Simulation summary

Crystal  Space group  Case  Method  Remark  Result
N-incorporated SiO2 on the polar surfaces of 4H-SiC  -  Si atom (bonded to 2 O at 1.64 to 1.66 Å, 1 N at 1.80 Å and 1 Si at 2.58 Å; 1.5 Å from the defect's centre; 2.6 Å into the amorphous SiO2 from the interface at the Si face (0001) of 4H-SiC) at an O vacancy (charge 0; 3.9 Å into the amorphous SiO2 from the interface at the Si face (0001) of 4H-SiC) in a stack  r2SCAN ΔSCF on HSE06 geometries  atoms' shifts narrowly missed their lab check; one small model of the interface; the frozen core made Si's shifts 12% too large in test molecules; includes this model's interface dipole  Si 2p CLS vs. the mean BE inside defect-free 4H-SiC 1.51 eV
Si(001)–HfO2 interface  -  Si atom (bonded to 3 Si at 2.35 to 2.43 Å and 1 Hf at 3.15 Å; 0.0 Å from the defect's centre; 0.3 Å into the Si from the interface) at a Si dangling bond (backed by three Si) (charge -1; 0.3 Å into the Si from the interface) in a stack  HSE06 ΔSCF  atoms' shifts narrowly missed their lab check; one small model of the interface; the frozen core made Si's shifts 12% too large in test molecules  Si 2p CLS vs. the same atom with the defect absent -1.14 eV
Si(001)–Si4O5N2 interface  -  Si atom (bonded to 3 O at 1.62 to 1.68 Å and 1 N at 1.75 Å; 4.4 Å from the defect's centre; 2.8 Å into the amorphous Si4O5N2 from the other interface) at interstitial H (charge +1; 4.9 Å into the amorphous Si4O5N2 from the interface) in a stack  PBEsol ΔSCF on HSE06 geometries  atoms' shifts narrowly missed their lab check; one small model of the interface; the frozen core made Si's shifts 12% too large in test molecules  Si 2p CLS vs. the same atom with the defect absent 0.39 eV; Si 2p binding-energy shift excluding final-state screening, vs. the same atom with no defect 0.39 eV; final-state contribution to the Si 2p core-level shift relative to the same atom without the defect 0.00 eV
Si(001)–Si3N4 interface  -  Si atom (bonded to 4 N at 1.69 to 1.79 Å; 2.8 Å from the defect's centre; 3.1 Å into the amorphous Si3N4 from the interface) at interstitial H (charge +1; 4.2 Å into the amorphous Si3N4 from the interface) in a stack  HSE06 ΔSCF  atoms' shifts narrowly missed their lab check; one small model of the interface; the frozen core made Si's shifts 12% too large in test molecules  Si 2p CLS vs. the same atom with the defect absent 0.38 eV
amorphous SiO2 on β-Ga2O3(-201)  -  Si atom (bonded to 4 O at 1.60 to 1.74 Å; 2.9 Å from the defect's centre; 0.3 Å into the amorphous SiO2 from the interface) at an O vacancy (charge 0; 1.3 Å into the amorphous SiO2 from the interface) in a stack  HSE06 ΔSCF  atoms' shifts narrowly missed their lab check; one small model of the interface; the frozen core made Si's shifts 12% too large in test molecules  Si 2p CLS vs. the same atom with the defect absent 0.18 eV
a-SiO2/a-InGaZnO4 stack (model 2)  -  Si atom (bonded to 4 O at 1.58 to 1.79 Å; 5.2 Å from the defect's centre; 4.5 Å into the amorphous SiO2 from the interface) at an O vacancy with added 2 H (charge +4; 0.2 Å into the amorphous SiO2 from the interface) in a stack  HSE06 ΔSCF  atoms' shifts narrowly missed their lab check; one small model of the interface; atoms move off their sites; the passivant doesn't stay bonded at the defect; the frozen core made Si's shifts 12% too large in test molecules  Si 2p XPS peak shift toward higher binding energy from the average position inside the amorphous SiO2 before the defect is introduced 2.35 eV
4H-carborundum  P63mc  Sc–C defect pair (Sc_Si–C_i), 4H polytype, charge +1, on the Si site with 4 C at 1.88 to 1.89 Å and the C site with 4 Si at 1.89 Å, atom: Si with 4 C at 1.84 to 1.88 Å, 2.6 Å from the defect  PBEsol ΔSCF on r2SCAN geometries  such values missed their lab check; the frozen core may make Si's shifts 10 to 20% too large  silicon 2p core-electron binding energy minus its value at the same site in the defect-free lattice 0.67 eV; Si 2p XPS chemical shift vs. the mean of all silicon sites in the defect-free crystal 0.69 eV
(001) silicon with a nitrided SiO2 dielectric  -  Si atom (bonded to 1 O at 1.64 Å, 1 N at 1.74 Å and 2 Si at 2.34 to 2.36 Å; bonded to the added O; 1.2 Å into the Si from the interface) at a regular Si-Si bond with added O (charge 0; 1.1 Å into the Si from the interface) in a stack  PBEsol ΔSCF on HSE06 geometries  atoms' shifts narrowly missed their lab check; one small model of the interface; the frozen core made Si's shifts 12% too large in test molecules  Si 2p CLS vs. the same atom with the defect absent 0.57 eV; Si 2p binding-energy shift excluding final-state screening, vs. the same atom with no defect 0.19 eV; final-state contribution to the Si 2p core-level shift relative to the same atom without the defect 0.38 eV
a-HfO2/a-SiO2 stack  -  Si atom (bonded to 4 O at 1.59 to 1.72 Å; 3.8 Å from the defect's centre; 1.7 Å into the amorphous SiO2 from the interface) at an O vacancy with added H (charge +3; 0.9 Å into the amorphous HfO2 from the interface) in a stack  PBEsol ΔSCF on HSE06 geometries  atoms' shifts narrowly missed their lab check; one small model of the interface; includes a wider rearrangement of the stack; atoms move off their sites; the passivant doesn't stay bonded at the defect; the frozen core made Si's shifts 12% too large in test molecules  Si 2p CLS vs. the same atom with the defect absent 1.63 eV; Si 2p binding-energy shift excluding final-state screening, vs. the same atom with no defect 1.53 eV; final-state contribution to the Si 2p core-level shift relative to the same atom without the defect 0.10 eV
a-SiO2/1L-MoS2 heterostructure  -  Si atom (bonded to 4 O at 1.58 to 1.76 Å; 2.3 Å from the defect's centre; 2.9 Å into the amorphous SiO2 from the interface) at an O vacancy (charge +2; 2.7 Å into the amorphous SiO2 from the interface) in a stack  HSE06 ΔSCF on HSE06+D3(BJ) geometries  atoms' shifts narrowly missed their lab check; one small model of the interface; atoms move off their sites; not converged with the cell's size; the frozen core made Si's shifts 12% too large in test molecules  Si 2p XPS peak shift toward higher binding energy from the average position inside the amorphous SiO2 before the defect is introduced 1.58 eV
HfO2/SiO2 on Si0.75Ge0.25(001) pseudomorphically strained to Si  -  Si atom (bonded to 1 O at 1.67 Å, 1 C at 1.86 Å, 1 Si at 2.32 Å and 1 Ge at 2.33 Å; bonded to the added C; 0.7 Å into the Si0.75Ge0.25 from the Si0.75Ge0.25/SiO2 interface at the channel's upper face) at a Si dangling bond (backed by one Ge, one O and one Si) with added CH3 (charge 0; 0.2 Å into the amorphous SiO2 from the Si0.75Ge0.25/SiO2 interface at the channel's upper face) in a stack  HSE06 ΔSCF  atoms' shifts narrowly missed their lab check; one small model of the interface; the alloy is an ordered stand-in; the frozen core made Si's shifts 12% too large in test molecules  ΔE_B(Si 2p) with respect to the mean E_B inside the Si0.75Ge0.25 without the defect 0.89 eV
amorphous SiO2 between TiN(001) electrodes with 1.7 more O per nm²  -  Si atom (bonded to 3 O at 1.61 to 1.71 Å and 1 Si at 2.46 Å; 1.5 Å from the defect's centre; 3.0 Å into the amorphous SiO2 from the electrode's outer plane) at an O vacancy (3.9 Å into the amorphous SiO2 from the electrode's outer plane) in a stack  LAK ΔSCF on r2SCAN geometries  atoms' shifts narrowly missed their lab check; one small model of the interface; the shift's zero is unsure by a few tenths of an eV; the frozen core made Si's shifts 12% too large in test molecules  Si 2p binding energy shift with respect to the average in defect-free amorphous SiO2 at 3–5.5 Å from the metal -1.25 eV
SiO2-covered Si3N4  -  Si atom (bonded to 4 N at 1.69 to 1.94 Å; 2.7 Å from the defect's centre; 6.4 Å into the amorphous Si3N4 from the other interface) at an N vacancy (charge +1; 6.2 Å into the amorphous Si3N4 from the interface) in a stack  r2SCAN ΔSCF on HSE06 geometries  atoms' shifts narrowly missed their lab check; one small model of the interface; the frozen core made Si's shifts 12% too large in test molecules  Si 2p CLS vs. the same atom with the defect absent 0.83 eV
HfO2/SiO2 on Si0.5Ge0.5(001) pseudomorphically strained to Si  -  Si atom (bonded to 1 O at 1.65 Å, 1 Cl at 2.07 Å, 1 Si at 2.31 Å and 1 Ge at 2.32 Å; bonded to the added Cl; 0.8 Å into the Si0.5Ge0.5 from the Si0.5Ge0.5/SiO2 interface at the channel's upper face) at a Si dangling bond (backed by one Ge, one O and one Si) with added Cl (charge 0; 0.2 Å into the Si0.5Ge0.5 from the Si0.5Ge0.5/SiO2 interface at the channel's upper face) in a stack  HSE06 ΔSCF  atoms' shifts narrowly missed their lab check; one small model of the interface; the alloy is an ordered stand-in; the frozen core made Si's shifts 12% too large in test molecules  Si 2p CLS vs. the same atom with the defect absent 0.72 eV
SiO2/Si0.75Ge0.25(001) strained to Si  -  Si atom (bonded to 1 H at 1.47 Å, 2 O at 1.62 to 1.76 Å and 1 Si at 2.31 Å; bonded to the added H; 0.2 Å into the Si0.75Ge0.25 from the interface) at interstitial H (charge +1; 0.4 Å into the amorphous SiO2 from the interface) in a stack  r2SCAN ΔSCF on HSE06 geometries  atoms' shifts narrowly missed their lab check; one small model of the interface; the alloy is an ordered stand-in; includes a wider rearrangement of the stack; the frozen core made Si's shifts 12% too large in test molecules  Si 2p CLS vs. the same atom with the defect absent 0.59 eV
HfZrO4  Pc  La on Zr's site next to Si on Hf's site, polar orthorhombic phase, Hf and Zr in alternate (001) planes, charge -1, atom: Si with 4 O at 1.65 to 1.70 Å, part of the defect  PBEsol ΔSCF on r2SCAN geometries  such values missed their lab check; the frozen core may make Si's shifts 10 to 20% too large  Si 2p core-level binding energy shift relative to substitutional Si on the Hf site in charge state 0 -0.39 eV